Calculated properties

At the strained cells' stresses (r²SCAN+D4) level, tetradymite (Bi2Te2S) (space group R-3m) shows a longitudinal (P-wave) modulus fed into AMSET of 50 GPa.
At the strained cells' stresses (r²SCAN) level, monoclinic Ga2O3 shows a longitudinal (P-wave) modulus fed into AMSET of 288 GPa.